MS-PBEl predicts that Zr incorporated on the La sublattice in LaTiPO in P4/nmm (1 of 8 replaced) (remark: doubtful: it includes the strain energy of another functional's geometry) has an energy of substitution of 1.33 eV.

DFT (r2SCAN) gives the (100) face of Ta3Pd in Cmmm (5.2 Å slab) a WF of 3.91 eV.

DFT-PBEsol predicts that Mg6Pt5Ag in P2/m has a min. optical phonon freq. at Γ (imag. as negative) of 56.60 cm-1.

r²SCAN+D3(BJ) predicts that Rh incorporated on the Ga sublattice (site 1 of 2) in GaSe in P-6m2 (1 of 16 replaced) (remark: doubtful) has an energy of substitution of 2.11 eV.

DFT (r2SCAN) predicts that the (001) face of LaFeSi2 in Cmcm (8.0 Å slab) has a DOS within ~0.2 eV of E_F of 0.569 states/eV per atom, a spin polarisation of the electronic states near the Fermi level of -15.75 % and a largest on-site spin moment of 2.172 μB.

DFT (r2SCAN) gives a neutral vacancy on the O sublattice in rock-salt CeO (in the cerium-rich limit, using a cell of 32 atoms) a ΔE_f of 0.92 eV.

rVV10 gives ZrI2Cl in Amm2 a compression modulus of 15 GPa.

HSE06+D3 predicts that a 2D form of gamma-InSe in R3m (2L) has a cleavage energy E_cl of 0.19 J/m2.

r²SCAN+SOC predicts that Nb3SiN in Cmcm (remark: doubtful: the average over energy may be far from the value at the Fermi level itself, and can even change the other way) has a DOS within ~0.4 eV of E_F of 0.430 states/eV per atom.

DFT (LDA) predicts that Ta incorporated on the Hf sublattice in a sheet of HfSn2Se6 (1 of 4 replaced) (remark: doubtful: it includes the strain energy of another functional's geometry) has an energy of substitution of 1.20 eV.

DFT (r2SCAN) gives the (100) face of Cu7GaSi2 in I4/mmm (5.9 Å slab) an average nearest-neighbor distance of 2.363 Å, a slab thickness between the outermost nuclei of 4.363 Å and a shortest interatomic distance of 2.319 Å.

PBEsol+DMFT gives the (0001) face of Fe3Co4Ge2 in P-3m1 (22.1 Å slab) a max. long-lived d moment (PM state) of 2.693 μB and a largest instantaneous d-shell magnetic moment of 2.826 μB.

hybrid DFT (HSE06) gives the (11-20) face of TlAsTe2 in R3m (10.4 Å slab) an average nearest-neighbor distance of 2.776 Å, a slab thickness between the outermost nuclei of 9.078 Å and a shortest interatomic distance of 2.586 Å.

PET-OMat-S (machine-learned potential) gives half-Heusler HoPdBi an atomic volume of 25.2 Å3/atom.

r²SCAN+D3(BJ)-ATM gives Sn incorporated on the Ga sublattice in Sc2AgGa in P4/mmm (1 of 8 replaced) a DOS within ~0.4 eV of E_F of 0.668 states/eV per atom.

DSH gives MgCN2 in R-3m a computed widest band gap in the vicinity of the Fermi level of 6.433 eV and a computed E_LUMO − E_HOMO of 6.433 eV.

hybrid DFT (HSE06) predicts that the (010) face of CdS in Pmmn (6.4 Å slab) has an E_surf of 0.29 J/m2.

DFT-PBEsol predicts that the (001) face of CaAs2 in Pnma (5.2 Å slab) (remark: doubtful) has a WF of 3.18 eV.

DFT-PBEsol predicts that Cu incorporated on the Ir sublattice (4-fold site) in Mg2MnIr5B2 in P4/mbm (1 of 20 replaced) (remark: not the ground state; doubtful) has a total magnetization of the cell of 12.49 μB.

r²SCAN+rVV10 predicts that a neutral Hf-on-Co antisite in HfCoSi in Pnma (24-atom host supercell, chemical potentials taken from the elemental phases) (remark: doubtful: it includes the strain energy of another functional's geometry) has a ΔE_f of 2.51 eV.

hybrid DFT (HSE06) gives Zr2Ag3 in I4/mmm a DOS within ~0.4 eV of E_F of 0.394 states/eV per atom.

HSE12+SOC predicts that a neutral Se-on-S antisite in BaAg2GeSSe3 in P1 (32-atom supercell) has a computed widest band gap in the vicinity of the Fermi level of 1.411 eV and a computed E_LUMO − E_HOMO of 1.411 eV.

hybrid DFT (HSE06) predicts that the (100) face of CsRbH2Cl4 in I422 (3.6 Å slab) has a computed band gap of 6.41 eV.

DFT-PBEsol gives ZnIn2Se4 in P-42m a polycrystalline shear modulus in the Voigt-Reuss-Hill approximation of 20.36 GPa, a VRH Young's modulus of 51.95 GPa, a C11 of 54.76 GPa, a C12 of 30.36 GPa, a C13 of 30.80 GPa and a C33 of 54.15 GPa.